Computed values

Task: estimate the DFT-r2SCAN result for Sn<sub>3</sub>CGe<sub>2</sub> (Cm, monoclinic).
Answer: density of electronic states g(E) within roughly 0.4 eV on either side of the Fermi level 0.118 states/eV per atom

Q: What does DFT-r2SCAN give for WRu<sub>3</sub>O<sub>8</sub> (Pmmm, orthorhombic) (+1% (001) biaxial strain, out-of-plane dimension fixed)?
A: The density of electronic states g(E) within roughly 0.4 eV on either side of the Fermi level is 0.683 states/eV per atom, the elastic strain energy is 4.427 meV atom⁻¹ and the average in-plane stress (σ<sub>xx</sub> + σ<sub>yy</sub>)/2 (tensile > 0) is 6.927 GPa.

Q: What does DFT (LDA) give for NbWS<sub>2</sub>Se<sub>2</sub> (P3m1, trigonal)?
A: The density of electronic states g(E) within roughly 0.4 eV on either side of the Fermi level is 0.426 states/eV per atom.

Q: What does DFT (LDA) give for MoSTe (P3m1, trigonal) (+1.5% (0001) biaxial strain, out-of-plane dimension fixed)?
A: The density of electronic states g(E) within roughly 0.4 eV on either side of the Fermi level is 0.129 states/eV per atom.

Task: estimate the DFT (LDA) result for ordered Zr<sub>0.5</sub>Ti<sub>0.5</sub>SeS (P3m1, trigonal) (under biaxial strain of +0.5% in the (0001) plane).
Answer: density of electronic states g(E) within roughly 0.4 eV on either side of the Fermi level 0.244 states/eV per atom

Task: estimate the DFT-PBE result for Hf2TaNbC4 (Imma) (Imma order with 62% unlike pairs).
Answer: density of electronic states g(E) within roughly 0.4 eV on either side of the Fermi level 0.279 states/eV per atom

Q: What does DFT-PBEsol give for Hf<sub>3</sub>TaTi<sub>2</sub>N<sub>6</sub> (C2/m, monoclinic) (-4.5% (001) biaxial strain, out-of-plane dimension fixed)?
A: The density of electronic states g(E) within roughly 0.4 eV on either side of the Fermi level is 0.354 states/eV per atom, the elastic strain energy is 114.0 meV atom⁻¹ and the average in-plane stress (σ<sub>xx</sub> + σ<sub>yy</sub>)/2 (tensile > 0) is -42.71 GPa.

Task: estimate the WC result for FePt<sub>3</sub>Ni<sub>2</sub> (Pmmm, orthorhombic) (remark: doubtful: the average over energy may be far from the value at the Fermi level itself, and can even change the other way).
Answer: density of electronic states g(E) within roughly 0.4 eV on either side of the Fermi level 1.222 states/eV per atom and spin polarization ratio near the Fermi energy -42.91 %

Task: estimate the DFT-PBEsol result for TiWTaC<sub>3</sub> (C2, monoclinic).
Answer: density of electronic states g(E) within roughly 0.4 eV on either side of the Fermi level 0.355 states/eV per atom

Q: What does DFT-PBE give for ZrMo2N3 (C2/m) (on the lattice of ZrNb2N3)?
A: The density of electronic states g(E) within roughly 0.4 eV on either side of the Fermi level is 0.600 states/eV per atom.

Q: What does DFT-PBE give for ordered W<sub>0.25</sub>Mo<sub>0.75</sub>Se<sub>0.75</sub>Te<sub>1.25</sub> (Pm, monoclinic) (under biaxial strain of -1.5% in the (001) plane)?
A: The density of electronic states g(E) within roughly 0.4 eV on either side of the Fermi level is 0.304 states/eV per atom.

Task: estimate the DFT-PBEsol result for In3Cu5O4 (Cm) (-3% biaxial strain in the (010) plane, other dimensions held) (remark: doubtful: the average over energy may be far from the value at the Fermi level itself, and can even change the other way).
Answer: density of electronic states g(E) within roughly 0.4 eV on either side of the Fermi level 0.184 states/eV per atom